AMSET without the carriers' screening of phonons (r²SCAN's bands fitted to HSE06's, with spin-orbit coupling) run on RbSn3Sb3 (space group Cmc21) finished: Seebeck coefficient calculated with AMSET at 900 K and an electron concentration of 10¹⁹ cm⁻³ = -460 uV/K, polar optical phonon scattering rate of electrons in the pure crystal at 900 K = 137.1 per ps, Fröhlich scattering fraction for electrons in the impurity-free crystal at 900 K = 84 %